First-principles data

r2SCAN meta-GGA gives a neutral As monovacancy (site 2 of 3) in In$_{8}$P$_{5}$As$_{3}$ (P3m1) (48-atom cell) an average outward breathing displacement of the defect's nearest neighbours of -0.273 Å and a largest displacement of a host atom of 0.423 Å.
DFT (PBEsol) gives a (11$\bar{2}$0)-oriented film of Ba$_{2}$MgAu$_{6}$Al (about 10 Å thick (on the ordered crystal's own axes), with Ag for the outermost Au) an average nearest-neighbor distance ⟨d$_{NN}$⟩ of 2.709 Å, a thickness between the outermost atoms of 9.543 Å and a d$_{NN}$ between a substituted site and the rest of the film of 2.737 Å.
DFT (PBEsol) gives neutral Ir on the Ge site in half-Heusler NbIrGe (F$\bar{4}$3m) (48-atom cell, from the pure elements) a defect formation energy of 3.76 eV.
MACE-MPA-0 (machine-learned potential) predicts that Pd$_{7}$Cu$_{5}$ (C2/m) has a minimum optical phonon frequency ω$_{min}$ at the Γ point (imaginary modes negative) of 55.70 cm-1.
SG4 gives Nb$_{4}$InB$_{2}$P (11$\bar{2}$0) (P$\bar{6}$m2) (8.2 Å film) an electron work function of 3.71 eV.
DFT (PBEsol) predicts that NbGeC$_{2}$ (P3m1) has an electronic DOS in a window of about ±0.4 eV centered on the Fermi energy of 0.330 states/eV per atom.
PBEsol+DMFT predicts that Ni on the Cu site in spinel GeCu$_{2}$O$_{4}$ (I4$_{1}$/amd) (1 in 8) (remark: not the ground state) has a largest persistent d-electron local moment in the paramagnet of 1.866 Bohr magnetons and a maximum short-time (τ = 0) d-shell moment of 1.901 Bohr magnetons.
HSE06 hybrid DFT gives K$_{2}$CdGeSe$_{2}$S$_{2}$ (C2) a computed band gap E$_{g}$ of 3.35 eV.
HISS predicts that N substituting for O (site 3 of 3) in Na3InP2O8 (C2/m) (1 in 24) has a computed width of the largest electronic gap close to E$_{F}$ of 3.961 eV, a computed HOMO-LUMO gap of 3.961 eV, a cell spin magnetic moment of 1 Bohr magnetons and a maximum site-projected spin moment of 0.591 Bohr magnetons.
HSE06 hybrid DFT gives Zn substituting for Cu in Ba2Pd6CuP (R-3m) (1 in 4) a ΔE$_{sub}$ of -0.69 eV.
r2SCAN meta-GGA gives Zr$_{6}$VGa$_{2}$ (10$\bar{1}$0) (P$\bar{6}$2m) (6.5 Å film) an electron work function of 3.41 eV.
r2SCAN meta-GGA gives Y$_{3}$ZnN (100) (Cmcm) (5.3 Å film) an electronic DOS in a window of about ±0.4 eV centered on the Fermi energy of 0.856 states/eV per atom.
DFT (PBEsol) predicts that NbRu$_{2}$NiAl$_{2}$ (Amm2) has an electronic DOS in a window of about ±0.2 eV centered on the Fermi energy of 0.621 states/eV per atom.
r2SCAN+SOC predicts that a neutral Pt-on-Pd antisite in Y3PtPd2Sn3 (P31m) (27-atom cell) has an electronic DOS in a window of about ±0.4 eV centered on the Fermi energy of 0.341 states/eV per atom.
r2SCAN meta-GGA predicts that As on the Cu site in NiAs-type SnCu (P6$_{3}$/mmc) (12.5% As) has an a-axis lattice constant of 4.229 Å, a unit-cell parameter c of 5.020 Å, a ⟨d$_{NN}$⟩ (dopant site, 8-fold coordination) of 2.802 Å and a volume change per atom of 4.967 %.
r2SCAN meta-GGA predicts that the (001) surface of Co5Pt6Ni (Immm) (16.9 Å film) has a magnetic moment per atom of 1.13 μ_B/atom.
HISS gives CaAgPb2 (P4/nmm) a computed band gap E$_{g}$ of 0.00 eV.
r2SCAN meta-GGA gives a neutral F interstitial in BaCoSe2O8 (R-3) (36-atom cell) a computed width of the largest electronic gap close to E$_{F}$ of 1.441 eV and a computed HOMO-LUMO gap of 0.000 eV.
HSE06 hybrid DFT gives CuAgB2Se4 (I-4) a V/N of 18.1 Å^3/atom.
HSEsol gives V$_{2}$CGe (11$\bar{2}$0) (P6$_{3}$/mmc) (5.9 Å film) (remark: doubtful: it includes the strain energy of another functional's geometry) a surface formation energy of 2.85 J m⁻².
BLYP gives a (10$\bar{1}$0)-oriented film of La$_{3}$RuIn (about 13 Å thick (on the ordered crystal's own axes)) an electronic DOS in a window of about ±0.2 eV centered on the Fermi energy of 0.843 states/eV per atom.
DFT (PBEsol) gives Ca$_{3}$InN$_{3}$ (0001) (P6$_{3}$/m) (12.5 Å film) a CBM depth below vacuum of 3.24 eV.
r2SCAN+rVV10 gives 1T-zirconium ditelluride (remark: doubtful) an electronic DOS in a window of about ±0.4 eV centered on the Fermi energy of 0.237 states/eV per atom.
r2SCAN meta-GGA predicts that the (100) surface of V8Cr (I4/mmm) (8.8 Å film) has an average nearest-neighbor distance ⟨d$_{NN}$⟩ of 2.477 Å, a slab thickness between the outermost nuclei of 7.106 Å and a minimum distance between any two atoms of 2.416 Å.